Q: What does PBEsol on rescaled r2SCAN geometries give for an unsupported nanowire of diameter 0.74 nm with its axis along [2-1-10], made of Cu2Al3 (P-3m1) (12 atoms per repeat, as Al7Cu5, 300 K, current along the wire) (remark: not checked against measurements; partly reconstructed from the ideal cut)?
A: The ballistic conductance at E − E_F = -0.2 eV is 4.10 G₀, the ballistic conductance at E − E_F = -0.1 eV is 4.08 G₀, the ballistic conductance at E − E_F = +0.1 eV is 5.93 G₀ and the ballistic conductance at E − E_F = +0.2 eV is 5.58 G₀.

Q: What does PBEsol + non-self-consistent spin-orbit coupling on rescaled r2SCAN geometries give for a free-standing 0.48 nm diameter [10-10] nanowire of Re (P63/mmc) (6 atoms per repeat, 300 K, current along the wire) (remark: not checked against measurements; functionals differ widely on its moments; very sensitive to the Fermi level)?
A: The ballistic conductance at E − E_F = -0.2 eV is 1.64 G₀, the ballistic conductance at E − E_F = -0.1 eV is 1.92 G₀, the ballistic conductance at E − E_F = +0.1 eV is 0.989 G₀ and the ballistic conductance at E − E_F = +0.2 eV is 1.00 G₀.